Q: What does HSE06+D3 give for C2H8N2 (space group P21/c) (at 2 GPa)?
A: The calculated bandgap is 6.04 eV.

Task: estimate the DFT-LDA result for RhPtCuAl6 (space group P4mm).
Answer: calculated bandgap 0.00 eV

Q: What does HSE06 hybrid DFT give for Y2SeO6 (space group I-42m) (-3% biaxial strain in the (110) plane, other dimensions held)?
A: The calculated bandgap is 5.63 eV.

Q: What does HSE06 hybrid DFT give for Hf2Mo (space group C2/m) (lattice parameters set to Ti2Mo values)?
A: The calculated bandgap is 0.00 eV.

Task: estimate the GGA-PBEsol result for Rh5Ni2 (space group I4/mmm).
Answer: calculated bandgap 0.00 eV

Q: What does HSE06 hybrid DFT give for InAlTe2 (space group Cm) (-1.5% uniaxial strain along [100])?
A: The calculated bandgap is 0.98 eV.

Q: What does DD-r²SCANH give for CaZnOTe (space group P6_3mc) (lattice parameters set to SrZnOTe values)?
A: The calculated bandgap is 2.95 eV.

Task: estimate the HSE06 hybrid DFT result for Rb2MgHgF6 (space group Fm-3m).
Answer: calculated bandgap 5.07 eV

Task: estimate the HSE06 hybrid DFT result for LaInS2 (space group R-3m) (pressure: 0.5 GPa).
Answer: calculated bandgap 2.11 eV

Q: What does HSE06 hybrid DFT give for Li2MgCdAs2 (space group P-4m2)?
A: The calculated bandgap is 1.58 eV.

Q: What does HSE06 hybrid DFT give for Ag2ZnSiS2Te2 (space group C2)?
A: The calculated bandgap is 0.73 eV.

Task: estimate the MVS result for CuPd5Cd2 (space group I4/mmm).
Answer: calculated bandgap 0.00 eV

Q: What does HSE06+D3(BJ) give for downeyite (selenium(IV) oxide) ([110], [001] shear strain component = +6.75%)?
A: The calculated bandgap is 5.00 eV.

Q: What does BLYP give for Zr2InSe4 (space group P2/m)?
A: The calculated bandgap is 0.00 eV.

Task: estimate the HISS result for LaSiO (space group C2/m) (lattice parameters set to GdSiO values).
Answer: calculated bandgap 1.03 eV

Q: What does HSE06 hybrid DFT give for Ti2NiZn5 (space group I4/mmm) (under biaxial strain of +0.5% in the (110) plane)?
A: The calculated bandgap is 0.00 eV.

Task: estimate the HSE06 hybrid DFT result for CoCu4Al2 (space group R-3m).
Answer: calculated bandgap 0.00 eV

Task: estimate the PBEsol0 result for AgCdGaTe3 (space group Cc).
Answer: calculated bandgap 1.39 eV

Q: What does r2SCAN meta-GGA give for VIr4Pd3 (space group I4/mmm)?
A: The calculated bandgap is 0.00 eV.

Task: estimate the HSE06 hybrid DFT result for TiNbW2Al12 (space group Pmmm) (uniaxial [100] strain of +0.5%).
Answer: calculated bandgap 0.00 eV

Q: What does GGA-PBEsol give for MnRuCo3Ni3 (space group Amm2)?
A: The calculated bandgap is 0.00 eV.

Q: What does GW (G0W0 from r²SCAN) give for C10H5Cl2NO2 (space group P-1) (at 2 GPa)?
A: The calculated bandgap is 4.78 eV.

Q: What does rMS-RPBEl give for MnPbSb2O8 (space group Cmmm) (lattice parameters set to MnSnSb2O8 values)?
A: The calculated bandgap is 0.00 eV.

Task: estimate the HSE06 hybrid DFT result for HfZrTi2O8 (space group P-42m).
Answer: calculated bandgap 4.00 eV